Simulation summary

ZrVP in #139; r²SCAN (remark: without LO-TO splitting); highest zone-center phonon frequency 379 cm⁻¹